First-principles data

HISS predicts that the complex formed by zinc on a lattice site and tin on a lattice site in silicon (spin state with total moment 0 μB for defect charge 0 and 1 μB for defect charge -1) (remark: such barriers missed their lab check, and real ones can be far lower) has a Marcus-theory energy barrier to electron capture, initial charge 0 of 0.97 eV and a Marcus barrier for hole capture in charge state -1 of 0.33 eV.
HSE gives B on C's site next to a vacancy of Si in 4H-SiC in P63mc (on the hexagonal site of Si and the quasi-cubic site of C, net spin 2 μB at charge -1 and 1 μB at charge -2) (remark: the same atoms are lower as another defect; the carrier changes its orbital on the way; such barriers missed their lab check, and real ones can be far lower) a Marcus-theory energy barrier to electron capture, initial charge -1 of 0.15 eV.
HSE predicts that Sn on As's site in zinc-blende GaAs in F-43m (net spin 1 μB at charge 0 and 0 μB at charge -1) (remark: from an extrapolated curve; such barriers missed their lab check, and real ones can be far lower) has a Marcus-theory energy barrier to electron capture, initial charge 0 of 1.80 eV, a classical barrier for hole capture at charge state -1 (configuration-coordinate diagram) of 0.05 eV and a Marcus barrier for hole capture in charge state -1 of 0.02 eV.
HISS gives Ni on Si's site in Si2N2O in Cmc21 (net spin 4 μB at charge 0 and 3 μB at charge -1) (remark: the spin is unsure; such barriers missed their lab check, and real ones can be far lower) a Marcus barrier for hole capture in charge state -1 of 0.08 eV.